First-principles data

[ωB97M-V//ωB97X-D3(BJ)] gas-phase reaction Ru(EtCp)(dmpd) + Si(OH)4 → Ru(OSi(OH)3)(EtCp) + Hdmpd, second reactant: a molecular model of a silanol, in a model with no Si-H; surface modeled: silica; Hdmpd: 2,4-dimethyl-1,3-pentadiene, dmpd: 2,4-dimethylpentadienyl (remark: not checked against measurements; the saddle lies below the separated products; part of the path wasn't followed, so the barrier may be higher): 298 K activation enthalpy for the singlet channel measured from the separated-reactant asymptote = 68.1 kJ mol⁻¹
[rev-vdW-DF2] hexagonal AlB₂ (P6/mmm, #191) (remark: not checked against measurements): ΔfG at T = 200 °C within the harmonic approximation = -0.054 eV per atom, ΔfG at T = 300 °C within the harmonic approximation = -0.054 eV per atom, ΔfG at T = 400 °C within the harmonic approximation = -0.054 eV per atom
[r2SCAN-D4//ωB97X-D3(BJ)] the reactant complex of the gas-phase protolysis RhF6 + N2H4 → Rh(NH2NH)F5 + HF, quartet (remark: not checked against measurements): 298 K enthalpy referenced to the isolated reactants = -256.0 kJ mol⁻¹
[r2SCAN+rVV10] amorphous SiO2 with 4.1 OH per nm², reaction O-H* + MoCl5 → O-MoCl4* + HCl at a full inhibitor layer of (dimethylamino)trimethylsilane (bound by SiMe3(NMe2) + H* → SiC3H9* + C2H7N; 2.8 per nm²), less one molecule per cell,, 1.45 nm² cell (remark: one patch of a glass that a learned potential made; the slab has a lower form): transition-state Bader charge of the reacting O atom = -1.38 e, transition-state Bader charge of the reacting H atom = 0.52 e, transition-state Bader charge of the reacting Mo atom = 2.20 e, transition-state Bader charge of the reacting Cl atom = -0.47 e
[HSE06] alpha-Al2O3 (R-3c), interstitial Fe, charge +1, spin 3/2, about Ci symmetry, nucleus: O with 4 Al at 1.88 to 2.04 Å and 1 Fe at 2.08 Å, 2.08 Å from the atom with the most spin, mean of 2 alike: ¹⁷O principal hyperfine coupling constant (smallest in magnitude) = -11.5 MHz, intermediate-magnitude principal value of the ¹⁷O hyperfine tensor = -12.5 MHz, principal component of A(¹⁷O) with the largest absolute value = -20.3 MHz, core-polarization contribution to the ¹⁷O isotropic hyperfine coupling constant = 1.45 MHz
[r²SCAN] InGaZnO₄ quenched into the amorphous state at 270 K ps⁻¹, In atom (with a share of the trapped electrons; neighbours O at 2.09, 2.23, 2.31 and 2.59 Å; nearest metal Zn at 2.50 Å; 4.33 Å from the defect) at interstitial H (charge -1; as a hydroxyl; nearest metals Ga at 2.5 Å, Zn at 2.6 Å, Ga at 2.6 Å, In at 2.8 Å and Ga at 3.0 Å) (remark: not checked against measurements; a learned potential made the glass; metals trap two of the electrons, and in HSE06 such forms are almost never as stable as charge +1; includes a lasting rearrangement of the glass; without the cell's charged background, about 0.2 eV higher per unit of positive charge; with the core hole its sign may differ): initial-state indium 1s core-electron binding energy minus its mean value in the film without defects = 0.14 eV, In 1s BE shift (initial state only, same atom, defective minus pristine) = -0.29 eV
[r²SCAN] cubic RuAl (Pm3̄m, #221), unsupported 0.75-nm-thick nanosheet with (100) faces, made, 5 atomic layers, Al-terminated on both sides, ordered H adlayer of 5.6 atoms/nm² on the top surface: N(EF) per atom of the conductor = 0.317 states/(eV atom)
[B2GP-PLYP-D3(BJ)//ωB97X-D3(BJ)] gas-phase dissociative ionization e⁻ + TaCl2(OEt) → TaCl2 + OEt⁺ (rearranged) + 2 e⁻ (remark: not checked against measurements; a ground state's spin is unsure): 0 K thermochemical threshold energy = 11.50 eV
[CCSD(T)//ωB97X-D3(BJ)] electron-attachment-induced cleavage of vapor-phase Mo(O)H into neutral MoO and the atomic hydrogen anion (remark: not checked against measurements; some of this molecule's thresholds have a large triples correction): 0 K thermochemical threshold energy = 2.25 eV
[r²SCAN] a regular O atom near the interface of amorphous HfO2 on amorphous In2O3, 5.4 Å into the amorphous HfO2 from interface 1, total charge +1, reaction: O-H → H on another O, sought towards the channel's middle (remark: one path at one site in one model; only H's modes are counted; not checked against measurements): vibrational zero-point term in the forward activation barrier for ¹H = -0.144 eV, zero-point energy of the transition state minus that of the reactant state, with deuterium = -0.102 eV, zero-point energy correction to the reverse barrier for hydrogen = -0.142 eV, zero-point vibrational energy correction to the reverse activation barrier, deuterium isotope = -0.101 eV, ΔZPE of reaction for H = -0.002 eV, zero-point energy correction to the reaction energy, with deuterium = -0.001 eV
[DD-RSH-CAM] 2H-MoSe₂, zinc-on-molybdenum substitution (Zn_Mo): lowest stable charge state q = -2 e
[r2SCAN on r2SCAN+rVV10 geometries] bare Si(100), with buckled dimers (p(2×2)), surface Si atom (bonded to 3 Si, and to O of the adsorbate; 0.4 Å below the adsorbate-free surface's top heavy atom) beside intact adsorbed CO2, coverage 0.85 per nm²: ground-state Bader charge of Si = 0.53 e, final-state Bader charge of Si, including the core-hole charge = -0.38 e
[rev-vdW-DF2] SiFN(CH3)2 adsorbed on Si-terminated C49-TiSi2(021) (axes a < c < b): smallest bond length between N of the adsorbate and Si of the surface = 1.99 Å, nearest-neighbor distance from adsorbate Si to surface Si = 2.36 Å, smallest bond length between Si of the adsorbate and Ti of the surface = 2.51 Å, maximum C-N bond length within the adsorbate = 1.49 Å, length of the N–Si bond in the adsorbed state = 1.88 Å, length of the Si–F bond in the adsorbed state = 1.63 Å
[r2SCAN molecular dynamics] bare Pt(111), one impact of a neutral 4 eV Xe atom, incident at 45° from the normal, on a line that passes 1.40 Å from Pt at the top and 1.12 Å from Pt at the top, slab at 0 K, depths below the host's highest atom, negative above it (remark: one trajectory, not a mean): potential energy change at 466.8 fs = 0.76 eV, potential energy change at 508.8 fs = 0.66 eV
[harmonic transition-state theory on optB88-vdW//rev-vdW-DF2] MoCl₅* → MoCl₄* + Cl* on Mo(110) precovered with 10.7 H/nm², slab cell with a surface area of 1.12 nm² (remark: the same calculation in rev-vdW-DF2 missed its lab check on clean surfaces' barriers; the saddle has no imaginary mode on a rigid slab; the layer rearranges into a higher form than its reference, and a lower one may exist; may be too fast, as any rise to the separated fragments isn't counted): log10 of the unblocked reaction probability per gas-surface encounter at 300 °C (no blocking by the layer) = 0.0
[r2SCAN ΔSCF on r2SCAN+rVV10 geometries] bare Cu(111) surface, surface Cu atom (bonded to 9 Cu, and to 2 C of the adsorbate; 0.1 Å above the adsorbate-free surface's top heavy atom) beside intact adsorbed hexafluoroacetylacetone (enol), adsorbed at an areal density of 1.14/nm² (remark: its lab check passed, but had no case like this): Cu 2p3/2 XPS peak position on a Fermi-referenced binding-energy scale calibrated with one measured line = 932.83 eV, copper 2p3/2 core-electron binding energy shift (ΔCEBE) from the same level in the substrate = 0.02 eV, Cu 2p3/2 initial-state shift vs. the substrate line = 0.00 eV, final-state term of ΔEB(Cu 2p3/2) relative to the substrate peak = 0.02 eV
[PBEsol] Ge (Fd3̄m, #227), ordered substitutional alloy with Sn occupying 1/8 of the Ge sites, Ge₇Sn (P4̄3m), uncharged cell, stretched in the [111] direction with all other strains free to relax: true stress σ at a tensile strain of 1% = 1.17 GPa, true stress σ at a tensile strain of 2.5% = 2.77 GPa, true stress σ at a tensile strain of 5% = 5.38 GPa, true stress σ at a tensile strain of 7.5% = 7.79 GPa, true stress σ at a tensile strain of 10% = 9.63 GPa, true stress σ at a tensile strain of 12.5% = 11.3 GPa
[r²SCAN] (401) boundary between rutile TiO₂ grains tilted symmetrically about [010] (remark: not checked against measurements; may depend on the cell's size; a lower structure may exist; the boundary is a wide layer): excess energy of the grain boundary per unit area = 1.057 J/m^2, interfacial excess volume per unit area = 0.52 Å
[HSE06 on r2SCAN geometries] amorphous oxide with a metal composition of In:Ga:Zn = 2:3:1, O atom (bonded to 2 In and 2 Ga at 1.89 to 2.40 Å), pristine, quenched model 1 (remark: such values missed their lab check; a learned potential made the glass): nuclear quadrupole coupling constant C_Q of ¹⁷O = -3.82 MHz
[r2SCAN on HSE06 geometries] monoclinic ordered Hf₀.₅Zr₀.₅O₂ (Pc, #7), nitrogen-on-oxygen substitution paired with a vacant oxygen site (N_O–Va_O), polar orthorhombic phase, Hf and Zr in alternate (001) planes, charge 0, spin 1/2, on the O site with 1 Hf and 2 Zr at a mean 2.11 Å and the O site with 2 Hf and 2 Zr at a mean 2.19 Å, about C1 symmetry, nucleus: Hf with 6 O at 2.06 to 2.27 Å and 1 N at 2.15 Å, 6.1 Å from the atom with the most spin (remark: the isotropic part lacks core polarization): ¹⁷⁷Hf Fermi contact hyperfine interaction = 25.9 MHz, dipolar ¹⁷⁷Hf hyperfine coupling constant T (A∥ = a_iso + 2T) = 0.93 MHz
[optB88-vdW on rev-vdW-DF2 geometries] clean tungsten (110) surface, ordered monolayer of the amine C12H27N (R-NH2 → RNH2*, R = dodecyl), 3.54 × 10¹⁴ molecules/cm², 1 per cell (remark: not checked against measurements): grafting energy per molecule from the vapour onto the ungrafted surface (favourable when negative) = -2.55 eV
[PBE0-D3(BJ)//ωB97X-D3(BJ)] post-reaction complex of the ligand exchange IrCl(CO)₃ + AlH₃ → IrH(CO)₃ + AlH₂Cl in the gas phase, S = 0 (remark: not checked against measurements): 298 K enthalpy referenced to the isolated reactants = -232.4 kJ mol⁻¹
[RPBE + a Boltzmann size-effect model] hexagonal MoP (P6̄m2, #187), no grain boundaries, completely diffuse surface scattering, orientation average (remark: not checked against measurements; its bulk resistivity comes from a calculation that missed its lab check): square-wire resistivity at 295 K and 5 nm linewidth = 34.6 μΩ·cm, square-wire resistivity at 295 K and 10 nm linewidth = 22.9 μΩ·cm, square-wire resistivity at 295 K and 20 nm linewidth = 17.0 μΩ·cm, square-wire resistivity at 295 K and 50 nm linewidth = 13.7 μΩ·cm
[HSE06-D3(BJ)//r2SCAN+rVV10] amorphous Si3N4 with 4.3 NH2 and 4.3 NH per nm², etch step (*N)2SiF2 + HF(g) + H2O(g) → (*N)SiF3 + *NH + H2O(g) (HF breaking the Si-N back bond, with H2O as the proton's relay; once the site has reacted with 1 HF), at the Si that starts bonded to F at 1.59, F at 1.61, N at 1.73 and N at 1.75 Å, whose 1.73 Å bond breaks, 1.16 nm² cell (remark: one patch of a glass that a learned potential made; one site of one small amorphous model; the surface is metastable, as it has a lower form): calculated initial thin-slab band gap including surface states = 4.71 eV, highest occupied level of the slab relative to the vacuum level before reaction = -5.53 eV, slab LUMO energy vs. vacuum before the reaction step = -0.82 eV, calculated thin-slab band gap including surface states at the transition state = 4.96 eV
[scalar-relativistic r2SCAN] two-atom system of uncharged Zn and Hf in free space, unrestricted formalism, lowest electronic state obtained: mean-square total spin ⟨S²⟩ at a distance of 1.4 Å = 6.01, mean-square total spin ⟨S²⟩ at a distance of 1.5 Å = 6.01, mean-square total spin ⟨S²⟩ at a distance of 1.6 Å = 6.01, mean-square total spin ⟨S²⟩ at a distance of 1.8 Å = 6.01, mean-square total spin ⟨S²⟩ at a distance of 2 Å = 6.01, mean-square total spin ⟨S²⟩ at a distance of 2.2 Å = 2.28
[HSE06] zinc blende SiC, cadmium-on-carbon substitution (Cd_C), each chemical potential set to the energy per atom of the pure element (remark: a lower state may be missing; not checked against measurements): defect formation enthalpy with the Fermi energy at midgap = 8.92 eV, energetically most favorable charge state, Fermi level halfway between VBM and CBM = 2 e, formation energy in the +2 charge state with the Fermi level at the valence band maximum = 6.70 eV, formation energy in the +1 charge state with the Fermi level at the valence band maximum = 8.01 eV
[ωB97X-D3(BJ)] gaseous RhCp(CO)(SMe2)⁻, doublet, anion of: carbonyl(cyclopentadienyl)(dimethyl sulfide)rhodium: length of the shortest bond between central Rh and ligand C = 1.808 Å, maximum centre-to-ligand Rh–C distance = 2.723 Å, R_Rh–S = 2.382 Å, angle subtended at Rh by C and the cyclopentadienyl ring centre = 148 deg, C-Rh-S bond angle = 95 deg, angle at Rh between the Cp ring center and S = 117 deg
[r²SCAN] regular As-As bond with added 2 H near the interface of Al2O3 on As-terminated In0.5Ga0.5As(001), interface 1 (Al₂O₃ on the upper As-terminated In₀.₅Ga₀.₅As(001) face), 1.2 Å into the In₀.₅Ga₀.₅As (remark: one site in one model; one charge is only metastable; includes a wider rearrangement of the stack; the same calculation in HSE06 missed its lab check): +2/+1 trap level above the In₀.₅Ga₀.₅As valence band edge = 0.51 eV
[rev-vdW-DF2] Mo(NMe2)4 adsorbed on bare θ-TaN(0001), ending in Ta, coverage 1.12 per nm², reacted: split into MoC6H18N3 (on Ta) and C2H6N (on Ta), 1 Mo-N bond opened (remark: the same calculation in r2SCAN+rVV10 missed its lab check; the surface is metastable, as it has a lower form; other products may be lower): reactive adsorption energy relative to the gas-phase molecule (negative = exothermic) = -5.06 eV
[r2SCAN-D4/SMD//B3LYP-D4] the aqueous cleavage of the Si-O bond of Si-OH at a corner of the cage Si4O6, whose other corners bear H (a cluster model of SiO2) by H3PO4, 3 further explicit waters, etchant at 1 mol/L, an alternative to the lowest path found, associative path (remark: this method missed its lab check): Gibbs free energy barrier at 25 °C (largest rise from the reactants or any preceding minimum) = 47.3 kJ mol⁻¹
[scalar-relativistic CCSD(T)] two-atom system of uncharged Al and Te in free space, lowest electronic state found, head-on collision, vs. center-of-mass energy (remark: not checked against measurements): distance of closest approach at 1 eV = 1.842 Å, distance of closest approach at 3 eV = 1.760 Å, distance of closest approach at 10 eV = 1.585 Å, distance of closest approach at 30 eV = 1.339 Å, distance of closest approach at 100 eV = 1.032 Å, distance of closest approach at 300 eV = 0.790 Å
[a collision-limit estimate on ωB97M-V//PBE0-D3(BJ)] gas-phase reaction TeCl(NCO) → TeCl + NCO (remark: not checked against measurements; spin-orbit coupling is treated only roughly): maximum possible log10 k∞ at 200 °C, k∞ in s⁻¹ = -9.4, maximum possible log10 k∞ at 300 °C, k∞ in s⁻¹ = -4.8, maximum possible log10 k∞ at 400 °C, k∞ in s⁻¹ = -1.6